Calculated properties

At the rev-vdW-DF2 level, the reaction AlBr3* → AlBr2* + Br* on W(110) shows a Al-Br distance in the transition state (breaking bond) of 2.56 Å, a magnitude of the transition state's imaginary frequency (rigid slab) of 24 cm-1, a net Bader charge on the adsorbate in the transition state of -0.32 e and a zero-point correction to the forward barrier of -0.01 eV.